First-principles data

cubic Mo (Im-3m, #229), Ti_Mo-B_i pair, 108-site supercell, pair separation 3.50 Å, 2 common host neighbors, B coordinated by 6 Mo / RPBE on rescaled r2SCAN geometries (remark: not checked against measurements; the interaction reaches far, so further shells and periodic images may matter) / binding energy (positive for attraction) 0.061 eV
hexagonal Ru (P6_3/mmc, #194), O_i–S_Ru defect pair, supercell with 96 lattice sites / RPBE on rescaled r2SCAN geometries (remark: not checked against measurements; the interaction reaches far, so further shells and periodic images may matter) / binding energy of the lowest-energy configuration found (positive = attractive) 1.266 eV